DFT results

According to r²SCAN, an atomically thin sheet of PbSb2Se2Te2 (remark: doubtful) has an EA of 5.54 eV.
According to GGA-PBEsol, a sheet of Ga2SeS (remark: doubtful) has an EA of 3.83 eV.
At the HSE06@PBE level, an atomically thin sheet of CdPSe3 (+4% biaxial strain in its plane) shows an EA of 4.40 eV.
According to GGA-PBEsol, an atomically thin sheet of tin(IV) selenide has an EA of 5.25 eV.
According to GGA-PBE, an atomically thin sheet of ZrPtS4 (+2% uniaxial strain in its plane, at right angles to a shortest lattice vector) has an EA of 5.31 eV.
According to GGA-PBEsol, an atomically thin sheet of BiInSe2Te (+1% biaxial strain in its plane) (remark: doubtful) has an EA of 4.91 eV.
At the GGA-PBE level, an atomically thin sheet of vanadia (+2.4% uniaxial strain along a shortest lattice vector, other dimensions held) shows an EA of 6.70 eV.
According to GGA-PBEsol, an atomically thin sheet of indium monosulfide (-1.2% uniaxial strain along a shortest lattice vector) has an EA of 4.49 eV.
At the r²SCAN level, a sheet of GeSe shows an EA of 3.26 eV.
According to r²SCAN, an atomically thin sheet of ZnTeMoO6 (on the lattice of CdTeMoO6) has an EA of 4.72 eV.
At the DFT-LDA level, an atomically thin sheet of Ga4TeSeS2 (remark: doubtful) shows an EA of 3.98 eV.
At the HSE level, a sheet of Al2SeS (on the lattice of Ga2SeS) shows an EA of 3.72 eV.
According to GGA-PBEsol, an atomically thin sheet of WMoS2Te2 (+4.8% biaxial strain in its plane) has an EA of 4.38 eV.
At the GGA-PBEsol level, an atomically thin sheet of magnesium bromide shows an EA of 2.52 eV.
At the PBE+U level, an atomically thin sheet of CdMnCl4 (-2% uniaxial strain in its plane, at right angles to a shortest lattice vector) shows an EA of 3.56 eV.
At the WC level, an atomically thin sheet of stannous oxide (+4% uniaxial strain in its plane, at right angles to a shortest lattice vector, other dimensions held) shows an EA of 3.00 eV.
According to HSE06@PBE, an atomically thin sheet of HfSSe has an EA of 4.66 eV.
According to PW91, an atomically thin sheet of GeSb2SeTe3 (-2.4% biaxial strain in its plane) (remark: doubtful) has an EA of 4.20 eV.
According to HSE03, a sheet of CaH4CdO4 has an EA of 1.52 eV.
At the HSE level, an atomically thin sheet of bismuth trichloride (-1.6% uniaxial strain in its plane, at right angles to a shortest lattice vector) shows an EA of 4.22 eV.
According to GGA-PBE, an atomically thin sheet of SnPtSe4 (-3% biaxial strain in its plane) has an EA of 4.59 eV.
According to RPBE, an atomically thin sheet of LaOBiS2 (+1.6% biaxial strain in its plane) has an EA of 4.28 eV.
At the PBE0@PBE level, an atomically thin sheet of WSSe (-1.5% biaxial strain in its plane) (remark: doubtful) shows an EA of 2.65 eV.
At the AM05 level, an atomically thin sheet of VReS4 (-1% biaxial strain in its plane) shows an EA of 4.31 eV.
According to DFT-LDA, an atomically thin sheet of In2SeS (remark: doubtful) has an EA of 4.72 eV.
According to DFT-LDA, a sheet of BiOI has an EA of 4.88 eV.
At the GGA-PBEsol level, an atomically thin sheet of Sn4S2SeTe shows an EA of 3.36 eV.
At the PBE+D3(BJ) level, an atomically thin sheet of CdInAlTe4 shows an EA of 4.31 eV.
At the GGA-PBEsol level, a sheet of GaSe (remark: doubtful) shows an EA of 3.90 eV.
At the GGA-PBEsol level, an atomically thin sheet of WMoSe3Te (-0.75% uniaxial strain in its plane, at right angles to a shortest lattice vector) (remark: doubtful) shows an EA of 3.95 eV.
According to vdW-DF, an atomically thin sheet of lithium bromide has an EA of 1.69 eV.
At the PW91 level, a sheet of ZrNI shows an EA of 4.39 eV.